Calculated properties

We ran HSE06+D3(BJ) on an O dangling bond (backed by three Hf) near the interface of amorphous HfO2 on monolayer MoS2 (2.0 Å into the amorphous HfO2 from interface 1) (remark: one site in one model; the glass itself may hold the carrier; the carrier is trapped on other atoms nearby; this method missed its lab check) and found that its transition level above valence band of monolayer MoS2 (0/-1) is 0.31 eV, its transition level below conduction band of monolayer MoS2 (0/-1) is 1.81 eV, its transition level above valence band of amorphous HfO2 (0/-1) is 1.14 eV and its transition level below conduction band of amorphous HfO2 (0/-1) is 4.42 eV.
We ran HSE06+D3(BJ) on an O dangling bond (backed by one Al) near the interface of amorphous Al2O3 on monolayer MoS2 (at a depth of 0.3 Å in amorphous Al2O3 from interface 2) (remark: one site in one model; a metastable level; includes a wider rearrangement of the stack; the carrier is trapped on other atoms nearby; not converged with the cell's size; this method missed its lab check) and found that its transition level above valence band of monolayer MoS2 (+1/0) is 1.78 eV, its transition level below conduction band of monolayer MoS2 (+1/0) is 0.34 eV, its transition level above valence band of amorphous Al2O3 (+1/0) is 2.90 eV and its transition level below conduction band of amorphous Al2O3 (+1/0) is 2.54 eV.
We ran HISS on a vacant O site near the amorphous SiO2/monolayer MoS2 interface (1.8 Å from interface 1 in a-SiO2, coordinated by 2 Si) (remark: one site in one model; includes a wider rearrangement of the stack; not converged with the cell's size; the same calculation in HSE06 missed its lab check) and found that its transition level above valence band of monolayer MoS2 (+2/0) is 0.37 eV.
When an S vacancy in the interfacial region of the h-BN/ML-MoS2 stack (distance 1.5 Å from interface 2 into the MoS2 monolayer, site bonded to 3 Mo atoms) is calculated with TASK (remark: one site in one model; one charge is only metastable; includes a wider rearrangement of the stack; not converged with the cell's size; the same calculation in HSE06 missed its lab check), the transition level above valence band of monolayer MoS2 (+1/0) is -0.11 eV.